DFT results

monoclinic PuSc3S6 (P21/m, #11) / r2SCAN / Sc 3d orbital occupancy per atom 1.6 / Pu 6d orbital occupancy per atom 2.1 / Pu 5f orbital occupancy per atom 5.3 / occupied Pu 5f band center relative to the valence band maximum -0.84 eV / S 3p orbital occupancy per atom 4.7 / occupied S 3p band center relative to the valence band maximum -2.99 eV
tetragonal Rh4TiLa2As3 (P-4m2, #115) / r2SCAN / La 5d orbital occupancy per atom 2.2 / occupied La 5d band center relative to the Fermi level -2.71 eV / La 4f orbital occupancy per atom 0.2 / occupied La 4f band center relative to the Fermi level -1.99 eV / Ti 3d orbital occupancy per atom 2.8 / occupied Ti 3d band center relative to the Fermi level -2.10 eV
tetragonal SrLi2GeS4 (I-42m, #121) / r2SCAN / Ge 4s orbital occupancy per atom 1.2 / occupied Ge 4s band center relative to the valence band maximum -9.73 eV / Ge 4p orbital occupancy per atom 2.2 / S 3p orbital occupancy per atom 5.0 / occupied S 3p band center relative to the valence band maximum -1.87 eV
Cs2NaZrBr6 (Fm-3m) / r2SCAN+rVV10 / Cs 5p orbital occupancy per atom 6.0 / occupied Cs 5p band center relative to the valence band maximum -9.69 eV / Zr 4d orbital occupancy per atom 2.7 / Br 4p orbital occupancy per atom 5.6 / occupied Br 4p band center relative to the valence band maximum -4.41 eV
monoclinic Al8Ir2Ge (C2/m, #12) / r2SCAN / Ge 4p orbital occupancy per atom 2.8 / occupied Ge 4p band center relative to the Fermi level -4.15 eV
monoclinic Tl3O2H (C2/m, #12) / r2SCAN+rVV10 / H 1s orbital occupancy per atom 0.3 / occupied H 1s band center relative to the valence band maximum -6.54 eV
Ca2AuBi (P4/mmm) / r2SCAN+rVV10 / Au 5d orbital occupancy per atom 9.9 / occupied Au 5d band center relative to the Fermi level -4.39 eV / Bi 6s orbital occupancy per atom 1.8 / occupied Bi 6s band center relative to the Fermi level -11.03 eV / Bi 6p orbital occupancy per atom 4.6 / occupied Bi 6p band center relative to the Fermi level -2.40 eV
trigonal FeMnGe (P-3m1, #164) / r2SCAN / Ge 4p orbital occupancy per atom 3.3 / occupied Ge 4p band center relative to the Fermi level -4.31 eV
BiCuS2 (Pm) / r2SCAN / Bi 6s orbital occupancy per atom 1.9 / occupied Bi 6s band center relative to the valence band maximum -11.00 eV / Bi 6p orbital occupancy per atom 2.3 / Cu 3d orbital occupancy per atom 9.7 / occupied Cu 3d band center relative to the valence band maximum -1.97 eV / S 3p orbital occupancy per atom 4.7
tetragonal Fe2VTa (P4/mmm, #123) / r2SCAN / Ta 5d orbital occupancy per atom 4.1 / occupied Ta 5d band center relative to the Fermi level -2.61 eV / V 3d orbital occupancy per atom 3.9 / occupied V 3d band center relative to the Fermi level -2.31 eV / Fe 3d orbital occupancy per atom 6.8 / occupied Fe 3d band center relative to the Fermi level -2.53 eV
monoclinic AcCeRb2Se4 (P2/m, #10) / r2SCAN+rVV10 / Rb 4p orbital occupancy per atom 6.0 / occupied Rb 4p band center relative to the valence band maximum -11.48 eV / Ce 5d orbital occupancy per atom 1.7 / Ce 4f orbital occupancy per atom 1.2 / occupied Ce 4f band center relative to the valence band maximum -0.20 eV / Ac 6d orbital occupancy per atom 1.8
RbBiHg2Br8 (P-1) / r2SCAN+rVV10 / Rb 4p orbital occupancy per atom 6.0 / occupied Rb 4p band center relative to the valence band maximum -9.44 eV / Bi 6s orbital occupancy per atom 2.0 / occupied Bi 6s band center relative to the valence band maximum -9.38 eV / Bi 6p orbital occupancy per atom 2.0 / Hg 5d orbital occupancy per atom 10